| compound | space group | system | experiment | theory | remark | bulk resistivity at room temperature [μΩ-cm] |
|---|---|---|---|---|---|---|
| Nb | - | - | resistivity 12.5 μΩ cm (standard conditions) | DFT-PBEsol | - | 16.3 |
| VTaN | P4/nmm | - | - | DFT-r2SCAN | - | 14.1 |
| Nb2MoCN2 | P-6m2 | - | - | DFT-r2SCAN | - | 38.6 |
| Be | P63/mmc | +1.5% biaxial strain in the (10-10) plane | unstrained Be (P63/mmc): resistivity 4 μΩ cm (298 K, conductivity) | DFT-PBEsol | - | 4.0 |
| Ti<sub>2</sub>CN | R-3m | - | - | DFT-PBEsol | - | 12.0 |
| AlMoNbTi | F-43m | in the TiNbMoRu lattice | - | DFT-PBEsol | doubtful | 35.1 |
| YRh2 | Fd-3m | - | - | DFT-PBEsol | - | 25.1 |
| Pd | Fm-3m | - | resistivity 10.5 μΩ cm (fcc, 295 K) | DFT-PBEsol | - | 8.3 |